Calculated properties

tetragonal Al3 Au4 Ge1 Sr2 [P-4m2], As substituting for Ge, 1 in 4 by PBEsol => density of states within about 0.4 eV of the Fermi level 0.426 states/eV per atom
trigonal dimolybdenum carbide [P-31m], Re substituting for Mo, 1 in 18 by HSE06 => density of states within about 0.4 eV of the Fermi level 0.508 states/eV per atom
hexagonal Pt1 Sc6 Se2 [P-62m] by PBEsol => density of states within about 0.4 eV of the Fermi level 1.069 states/eV per atom
tetragonal Cd1 F6 K2 Na1 [I4/m], Al substituting for Cd, 1 in 4 by r2SCAN (remark: doubtful: the average over energy may be far from the value at the Fermi level itself, and can even change the other way) => density of states within about 0.4 eV of the Fermi level 0.469 states/eV per atom
tetragonal Ge4 La2 Mg1 Rh3 [P-4m2] by optB88-vdW => density of states within about 0.4 eV of the Fermi level 0.611 states/eV per atom
monoclinic C1 N3 Nb1 W3 [Cm], Bi substituting for W (next to 1 C and 5 N), 1 in 9 by r2SCAN+SOC => density of states within about 0.4 eV of the Fermi level 0.304 states/eV per atom
trigonal Cr1 Ga2 Nb6 [P31m], Cd substituting for Ga, 1 in 6 by r2SCAN+SOC => density of states within about 0.4 eV of the Fermi level 0.844 states/eV per atom
orthorhombic Mo1 S8 Ti1 W2 [Pmm2] by HSE06 => density of states within about 0.4 eV of the Fermi level 0.163 states/eV per atom
rhombohedral Al8 C11 Cl1 Ta4 Ti16 [R3m] by OFR2 => density of states within about 0.4 eV of the Fermi level 0.377 states/eV per atom
monoclinic iridium [C2/m] by optB88-vdW => density of states within about 0.4 eV of the Fermi level 1.048 states/eV per atom
WNi7 [P-6m2], neutral Ni vacancy (site 3 of 3), 24-atom cell by r2SCAN (remark: doubtful: the average over energy may be far from the value at the Fermi level itself, and can even change the other way) => density of states within about 0.4 eV of the Fermi level 1.235 states/eV per atom
rhombohedral C5 Hf2 Nb2 Ti1 [R3m], neutral Nb vacancy (site 1 of 2), 40-atom cell by HSE06 => density of states within about 0.4 eV of the Fermi level 0.211 states/eV per atom
CsNaHgF6 [P312], neutral O interstitial, 27-atom cell by r2SCAN => density of states within about 0.4 eV of the Fermi level 0.397 states/eV per atom
ω-titanium by PBEsol => density of states within about 0.4 eV of the Fermi level 1.148 states/eV per atom
tetragonal Ga4 Mn1 Pt3 Y2 [P-4m2] by r2SCAN => density of states within about 0.4 eV of the Fermi level 0.529 states/eV per atom, spin polarisation near the Fermi level -2.55 %, largest spin moment on one atom 3.575 μB
monoclinic B8 Mn1 W3 [Pm] by PBEsol => density of states within about 0.4 eV of the Fermi level 0.332 states/eV per atom, spin polarisation near the Fermi level 3.35 %, largest spin moment on one atom 0.850 μB, energy of mixing from MnB2 and WB2 in the R-3m structure 21.03 meV/atom